First-principles data

Calculations on Bi5CuS8 [C2] with r2SCAN meta-GGA yield a maximum longitudinal piezoelectric stress coefficient of 3.69 C/m², a highest longitudinal piezoelectric charge constant d of 47.6 pC/N, a maximum shear piezoelectric coefficient d of 54.2 pC/N, a hydrostatic charge coefficient dh (absolute value) of 43.3 pC/N, a longitudinal piezoelectric g constant maximised over direction of 24.6 mV m/N and a maximum thickness-mode electromechanical coupling coefficient k_t² of 8.2 %.
Calculations on MgSiAsP [Cc] with HSE06+SOC yield an intrinsic electron or hole concentration at 900 K of 4.2e+14 cm⁻³.
With HSE06+SOC, we obtain for positive charge carriers (holes) in BaSnF6 [R-3] (remark: The holes are so heavy that they may hop rather than move in bands, which the calculation assumes) a S at carrier concentration 1e+18 cm⁻³ and T = 300 K of 898 μV K⁻¹, a S at carrier concentration 1e+19 cm⁻³ and T = 300 K of 700 μV K⁻¹, a S at carrier concentration 1e+20 cm⁻³ and T = 300 K of 502 μV K⁻¹ and a S at carrier concentration 1e+21 cm⁻³ and T = 300 K of 303 μV K⁻¹.
With r2SCAN meta-GGA, we obtain for PdAuBi2 [P-3m1] a superconducting gap parameter Δ of 0.12 meV, a London length λL of 39 nm, a coherence length in the superconducting state of 1100 nm, a phonon-enhanced Sommerfeld coefficient of 5.7 mJ/(K² mol of formula units), a N(EF) for both spins of 0.39 per eV per atom and a free-carrier plasma frequency of 6.3 eV.